formula  system  method  remark  ⁷¹Ga quadrupole coupling constant (C_Q) [MHz]  quadrupole asymmetry parameter η
a-InGaZnO4 (cooling rate 3 K/ps)  Ga atom (bonded to 4 O; 3.49 Å from the defect) at interstitial H (charge -1; as a hydroxyl; nearest metals In at 2.5 Å, Zn at 2.6 Å, In at 2.6 Å, Ga at 2.8 Å and Zn at 2.8 Å)  r²SCAN  such values missed their lab check; a learned potential made the glass; it may ionize in a larger cell; metals trap two of the electrons, and in HSE06 such forms are almost never as stable as charge +1  14.9  0.53